Task: estimate the r2SCAN+D3(BJ) result for Sn2PtS6 in C2/m.
Answer: harmonic average of the effective mass of holes over crystal directions 0.865 m_e

Q: What does SG4 give for SrCu2SiS4 in I-42m?
A: The harmonic average of the effective mass of holes over crystal directions is 0.714 m_e.

Task: estimate the HSE06 result for an ultrathin sheet of GeO in Imm2 (thickness of 2 layers) (remark: doubtful).
Answer: harmonic average of the effective mass of holes over crystal directions 3.140 m_e

Q: What does r2SCAN+rVV10 give for Sn2GeZnO4 in Pm?
A: The harmonic average of the effective mass of holes over crystal directions is 0.522 m_e, the Hill shear modulus is 17.32 GPa, the VRH Young's modulus is 44.19 GPa, the largest normal-mode wavenumber at the simulation cell's Brillouin-zone center is 641.2 cm⁻¹, the excess enthalpy over a mechanical mixture of Pm Sn3ZnO4 and Pm Ge3ZnO4 is 7.712 meV/atom and the Poisson's ratio (Voigt–Reuss–Hill average) is 0.276.

Task: estimate the r2SCAN+D3(BJ) result for a sheet of PdP2S6 in C2 (3 layers).
Answer: harmonic average of the effective mass of holes over crystal directions 0.708 m_e

Task: estimate the vdW-DF2 result for CuBi3O6 in P2/m (remark: doubtful).
Answer: harmonic average of the effective mass of holes over crystal directions 2.388 m_e

Task: estimate the rev-vdW-DF2 result for SbH4I in P4/nmm.
Answer: harmonic average of the effective mass of holes over crystal directions 0.742 m_e, Hill shear modulus 8.31 GPa, VRH Young's modulus 21.29 GPa, C11 28.28 GPa, C12 3.62 GPa and C13 14.86 GPa

Task: estimate the r2SCAN result for Li4SnSiS6 in P1 (remark: doubtful).
Answer: harmonic average of the effective mass of holes over crystal directions 1.865 m_e

Q: What does r2SCAN+rVV10 give for a sheet of AlCl3 in R-3 (2 layers) (remark: doubtful)?
A: The harmonic average of the effective mass of holes over crystal directions is 1.982 m_e.

Q: What does r2SCAN give for Ba2Cu2Cd2S5 in C2/m?
A: The harmonic average of the effective mass of holes over crystal directions is 0.728 m_e.

Q: What does SCAN+rVV10 give for rhombohedral InSe?
A: The harmonic average of the effective mass of holes over crystal directions is 0.218 m_e.
Experiment gives it a hole mass of 0.73 m_e (γ, in the basal plane, photoluminescence).

Q: What does r2SCAN give for MgZn3Cd6S2Te8 in P1?
A: The harmonic average of the effective mass of holes over crystal directions is 0.455 m_e and the excess enthalpy over a mechanical mixture of Imm2 Mg2Cd3STe4 and Imm2 Zn2Cd3STe4 is 1.398 meV/atom.

Q: What does vdW-DF give for BrI in Cmcm?
A: The harmonic average of the effective mass of holes over crystal directions is 1.801 m_e, the Hill shear modulus is 3.66 GPa, the VRH Young's modulus is 9.40 GPa and the Poisson's ratio (Voigt–Reuss–Hill average) is 0.285.

Q: What does HSE06 give for Pb2ScBiO6 in R-3?
A: The harmonic average of the effective mass of holes over crystal directions is 1.161 m_e.

Task: estimate the GLLB-SC result for an ultrathin sheet of As2S2Se in P2_1/c (1 ML).
Answer: harmonic average of the effective mass of holes over crystal directions 1.422 m_e

Task: estimate the PBEsol result for Cu2ZrS3 in C2/m (remark: doubtful).
Answer: harmonic average of the effective mass of holes over crystal directions 0.663 m_e